First-principles data

PET-OMat-S (machine-learned potential) gives rhombohedral BaP2Ta [R-3m, No. 166] a C44 of 71.68 GPa, a VRH Poisson's ratio of 0.247, an isotropic aggregate VP of 4.658 km/s, a transverse acoustic velocity vT in polycrystalline form of 2.699 km/s and a θD^el of 315.4 K.

MACE-MPA-0 (machine-learned potential) predicts that tetragonal OSeZn2 [P-4m2, No. 115] has a C44 of 34.93 GPa, a VRH Poisson's ratio of 0.344, an isotropic aggregate VP of 4.635 km/s, a transverse acoustic velocity vT in polycrystalline form of 2.262 km/s and a θD^el of 293.6 K.

PET-OMat-S (machine-learned potential) gives rhombohedral CoNiSi2Ta2 [R-3m, No. 166] a C44 of 75.03 GPa, a VRH Poisson's ratio of 0.331, an isotropic aggregate VP of 5.092 km/s, a transverse acoustic velocity vT in polycrystalline form of 2.561 km/s and a θD^el of 343.6 K.

HISS gives cubic Co2FeZn [Fm-3m, No. 225] a C44 of 109.1 GPa, a largest local magnetic moment (spin contribution) of 3.381 μB and a VRH Poisson's ratio of 0.242.